We ran DFT (PBEsol) on monoclinic Ca$_2$Pt$_2$GaSn$_3$ in Cm and found that its electronic density of states near the Fermi level (within about 0.2 eV) is 0.324 states/eV per atom, its Hill shear modulus is 34.98 GPa, its isotropic Young's modulus in the Voigt–Reuss–Hill (VRH) scheme is 90.69 GPa, its Voigt-Reuss-Hill Poisson ratio ν$_{VRH}$ is 0.296, its v$_L$ (polycrystal) is 3.730 km s⁻¹ and its polycrystalline transverse sound velocity is 2.006 km s⁻¹. When a two-dimensional crystal of tetragonal MnFeS$_2$ in P$\bar{4}$m2 (2-layer) is calculated with r2SCAN+D3(BJ), the electronic density of states near the Fermi level (within about 0.2 eV) is 0.892 states/eV per atom, the spin polarization around the Fermi energy is -3.36 % and the maximum local spin moment is 3.632 μB. We ran PBEsol+SOC on a two-dimensional crystal of monoclinic VSnS$_2$Se$_2$ in P2/m (1L) and found that its electronic density of states near the Fermi level (within about 0.2 eV) is 0.543 states/eV per atom, its maximum local spin moment is 0.979 μB and its magnitude of the largest atomic orbital magnetic moment is 0.023 μB. We ran r2SCAN+rVV10 on a (110)-oriented tetragonal CrIr$_5$ surface in P4/mmm (film thickness 7.6 Å) and found that its electronic density of states near the Fermi level (within about 0.2 eV) is 1.213 states/eV per atom, its spin polarization around the Fermi energy is 10.19 % and its maximum local spin moment is 3.258 μB. We ran r2SCAN meta-GGA on the (110) surface of GdCu in Pm-3m (9.7 Å film) and found that its electronic density of states near the Fermi level (within about 0.2 eV) is 0.874 states/eV per atom, its spin polarization around the Fermi energy is 11.60 % and its maximum local spin moment is 7.253 μB. When monoclinic Ca$_2$Mn$_2$P$_2$N in C2/m is calculated with DFT (PBEsol), the electronic density of states near the Fermi level (within about 0.2 eV) is 0.557 states/eV per atom, the Hill shear modulus is 57.59 GPa, the isotropic Young's modulus in the Voigt–Reuss–Hill (VRH) scheme is 145.2 GPa, the Voigt-Reuss-Hill Poisson ratio ν$_{VRH}$ is 0.260, the v$_L$ (polycrystal) is 6.523 km s⁻¹ and the polycrystalline transverse sound velocity is 3.714 km s⁻¹. We ran rVV10 on a two-dimensional crystal of monoclinic ordered HfSe$_{0.5}$Te$_{1.5}$ in Pm (2-layer) and found that its electronic density of states near the Fermi level (within about 0.2 eV) is 0.190 states/eV per atom. We ran r2SCAN meta-GGA on a (100)-oriented tetragonal VCoPtPd surface in I$\bar{4}$m2 (film thickness 7.5 Å) (remark: doubtful: the cells may be in different spin or electronic states, so their differences needn't come from the stated change) and found that its electronic density of states near the Fermi level (within about 0.2 eV) is 0.913 states/eV per atom, its spin polarization around the Fermi energy is -10.45 % and its maximum local spin moment is 1.876 μB. We ran OFR2 on a (0001)-oriented rhombohedral Au$_2$CuZn$_4$ surface in R$\bar{3}$m (film thickness 13.6 Å) and found that its electronic density of states near the Fermi level (within about 0.2 eV) is 0.271 states/eV per atom. We ran DFT (PBEsol) on rhombohedral Ca$_4$Ag$_2$ZnGa in R$\bar{3}$m and found that its electronic density of states near the Fermi level (within about 0.2 eV) is 0.559 states/eV per atom, its Hill shear modulus is 25.17 GPa, its isotropic Young's modulus in the Voigt–Reuss–Hill (VRH) scheme is 62.83 GPa, its C11 is 80.62 GPa, its C12 is 24.85 GPa and its C13 is 19.28 GPa. When a (10$\bar{1}$1) slab of Cr$_8$Ru$_5$ (ca. 8 Å thick, outermost chromium exchanged for tantalum) is calculated with DFT-LDA, the electronic density of states near the Fermi level (within about 0.2 eV) is 1.247 states/eV per atom. We ran DFT-LDA on the (11-20) surface of ScSnO2 in R-3m (9.6 Å film) and found that its electronic density of states near the Fermi level (within about 0.2 eV) is 0.117 states/eV per atom. We ran v2-sregTM on the (100) surface of Pd2Al in Pnma (10.8 Å film) and found that its electronic density of states near the Fermi level (within about 0.2 eV) is 0.412 states/eV per atom. When a (10$\bar{1}$0)-oriented hexagonal YNb$_2$B$_6$ surface in P6/mmm (film thickness 9.4 Å) is calculated with r2SCAN meta-GGA, the electronic density of states near the Fermi level (within about 0.2 eV) is 0.336 states/eV per atom. We ran DFT (PBEsol) on a (110)-oriented tetragonal CoPd$_3$ surface in P4/mmm (film thickness 3.8 Å) and found that its electronic density of states near the Fermi level (within about 0.2 eV) is 1.460 states/eV per atom and its maximum local spin moment is 2.144 μB. When a (001)-oriented orthorhombic Ta$_5$W$_6$Mo surface in Immm (film thickness 6.8 Å) is calculated with DFT-LDA, the electronic density of states near the Fermi level (within about 0.2 eV) is 0.998 states/eV per atom. We ran HISS on a (110) slab of Ti$_4$IrCu (approximately 8 Å thick) and found that its electronic density of states near the Fermi level (within about 0.2 eV) is 0.503 states/eV per atom. We ran v2-sregTM on a (110)-oriented tetragonal Sn$_3$Te surface in P4/mmm (film thickness 9.2 Å) (remark: doubtful) and found that its electronic density of states near the Fermi level (within about 0.2 eV) is 0.524 states/eV per atom. We ran HSE06 hybrid DFT on a (010) slab of Pt$_5$In (approx. thickness: 8 Å, orientation: {110} (parent cubic basis)) and found that its electronic density of states near the Fermi level (within about 0.2 eV) is 0.674 states/eV per atom. We ran OFR2 on a (110)-oriented L21 ThAu$_2$In surface (film thickness 12.5 Å) and found that its electronic density of states near the Fermi level (within about 0.2 eV) is 0.594 states/eV per atom. When a (010) slab of ScAu$_5$ (ca. 8 Å thick, outermost gold exchanged for copper) is calculated with r2SCAN meta-GGA (remark: doubtful), the electronic density of states near the Fermi level (within about 0.2 eV) is 0.479 states/eV per atom. When a (10$\bar{1}$0)-oriented hexagonal ScPd$_2$Sn surface in P6$_3$/mmc (film thickness 11.6 Å) is calculated with r2SCAN meta-GGA (remark: doubtful), the electronic density of states near the Fermi level (within about 0.2 eV) is 0.491 states/eV per atom. When a (110)-oriented tetragonal ordered Hf$_{0.4}$Zr$_{0.4}$Ti$_{0.2}$N surface in I4mm (film thickness 4.5 Å) is calculated with DFT (PBEsol), the electronic density of states near the Fermi level (within about 0.2 eV) is 0.488 states/eV per atom. We ran r2SCAN meta-GGA on a (100) slab of TiPd$_2$Sn (approximately 8 Å in thickness, {110}-oriented in the parent tetragonal frame, platinum in place of the outermost palladium) and found that its electronic density of states near the Fermi level (within about 0.2 eV) is 0.904 states/eV per atom. When a sheet of Hf2Zr3Se4Te6 in Cm (1 layer) is calculated with r2SCAN meta-GGA, the electronic density of states near the Fermi level (within about 0.2 eV) is 0.157 states/eV per atom. When the (001) surface of TiTa5W6 in Immm (20.3 Å film) is calculated with r2SCAN+SOC, the electronic density of states near the Fermi level (within about 0.2 eV) is 0.954 states/eV per atom. We ran DFT-LDA on a (110)-oriented tetragonal FeNiZn$_2$ surface in P4/mmm (film thickness 3.7 Å) and found that its electronic density of states near the Fermi level (within about 0.2 eV) is 0.607 states/eV per atom and its maximum local spin moment is 2.527 μB. We ran MS-B86bl on a (100)-oriented tetragonal Ti$_2$Ni$_2$Al surface in P4/mbm (film thickness 13.4 Å) and found that its electronic density of states near the Fermi level (within about 0.2 eV) is 0.829 states/eV per atom. We ran r2SCAN meta-GGA on a (001)-oriented monoclinic Hf$_4$S surface in P2/c (film thickness 11.4 Å) and found that its electronic density of states near the Fermi level (within about 0.2 eV) is 0.979 states/eV per atom. When a (010)-oriented monoclinic CoCrP$_2$ surface in P2$_1$/m (film thickness 6.1 Å) is calculated with r2SCAN meta-GGA, the electronic density of states near the Fermi level (within about 0.2 eV) is 0.527 states/eV per atom, the spin polarization around the Fermi energy is -9.25 % and the maximum local spin moment is 2.319 μB. We ran rVV10 on orthorhombic Ca$_3$Al$_2$Si$_2$ in Immm and found that its electronic density of states near the Fermi level (within about 0.2 eV) is 0.283 states/eV per atom. When orthorhombic FeCoNi$_3$ in Cmcm is calculated with BEEF-vdW, the electronic density of states near the Fermi level (within about 0.2 eV) is 0.929 states/eV per atom, the spin polarization around the Fermi energy is -68.15 % and the maximum local spin moment is 2.752 μB.